Co1 Ni3 Pt4 Se16 (P1) was studied in r2SCAN+rVV10, where its average distance d_avg from Ni to the 6 nearest atoms equals 2.405 Å.
Mn2 Ni1 Rh1 Se8 (C2/m) was studied in r2SCAN+rVV10 (remark: not the ground state), where its average distance d_avg from Ni to the 6 nearest atoms equals 2.400 Å and its average distance d_avg from Mn to the 6 nearest atoms equals 2.476 Å.
Fe2 La1 Ni7 Y2 (C2) was studied in DFT-r2SCAN, where its average distance d_avg from Ni to the 6 nearest atoms equals 2.515 Å and its average distance d_avg from Fe to the 6 nearest atoms equals 2.467 Å.
Within DFT-r2SCAN, Al2 B4 Mo1 Ni3 (Cm) is found to have an average distance d_avg from Ni to the 6 nearest atoms of 2.180 Å and an average distance d_avg from Mo to the 6 nearest atoms of 2.266 Å.
Ca2 Ni1 Pd1 Sr6 (Amm2) was studied in DFT-PBEsol, where its average distance d_avg from Ni to the 6 nearest atoms equals 2.876 Å.